Calculated properties

| Crystal | Symmetry | System | Theory | Remark | Formation energy [eV] |
|---|---|---|---|---|---|
| LuSBr | Pmmn | neutral H interstitial, 24-atom cell, from the pure elements | r²SCAN+D3(BJ) | - | 2.19 |
| tetragonal La2Cu4Zn3In | P-4m2 | neutral copper vacancy (V_Cu) (site 2 of 3), 30-atom cell, from the pure elements | r2SCAN meta-GGA | - | 0.45 |
| monoclinic BaCuSnSb | P21/m | neutral barium vacancy (V_Ba), 32-atom cell, from the pure elements | DFT (PBEsol) | - | 3.35 |
| GeBi2Se4 | R-3m | neutral Se-on-Bi antisite, under +0.8% of biaxial strain in the (0001) plane (on the ordered crystal's own axes), 28-atom cell, from the pure elements | DFT (PBEsol) | - | -0.16 |
| monoclinic ordered In0.625Al0.375As | Pm | neutral arsenic vacancy (V_As) (site 8 of 8), 32-atom cell, from the pure elements | DFT-LDA | doubtful: it includes the strain energy of another functional's geometry | 3.01 |
| rhombohedral Zr2AlC | R-3m | neutral zirconium vacancy (V_Zr), 28-atom cell, from the pure elements | r2SCAN meta-GGA | - | 5.42 |
| orthorhombic Rb2KOCl | Cmcm | neutral interstitial lithium (Li_i), 30-atom cell, from the pure elements | SOGGA | doubtful: it includes the strain energy of another functional's geometry | 0.19 |
| In8P5As3 | P3m1 | neutral In vacancy (site 2 of 8), 48-atom cell, from the pure elements | DFT (PBEsol) | - | 3.28 |
| tetragonal ordered Ga0.8Al0.2As | I-4m2 | neutral antisite gallium on the aluminum sublattice (Ga_Al), 50-atom cell, from the pure elements | HSE06 hybrid DFT | doubtful: it includes the strain energy of another functional's geometry | 0.32 |
| MgHfFe4 | F-43m | neutral Hf-on-Mg antisite, 24-atom cell, from the pure elements | DFT (PBEsol) | - | -1.16 |
| monoclinic ordered GeSb2S0.5Te3.5 | Cm | neutral tellurium vacancy (V_Te) (site 5 of 7), 42-atom cell, from the pure elements | rVV10 | - | 1.46 |
| orthorhombic Sc3Ge4 | Cmcm | neutral germanium interstitial (Ge_i), 42-atom cell, Ge-rich | DFT-LDA | doubtful: it includes the strain energy of another functional's geometry | 0.91 |